First-principles data

With HSE06 hybrid DFT, we obtain for orthorhombic BaAlGaSe4 [Ama2] (remark: doubtful: it includes the strain energy of another functional's geometry) an energy of mixing from BaGa2Se4 and BaAl2Se4 in the Cccm structure of 1.008 meV/atom.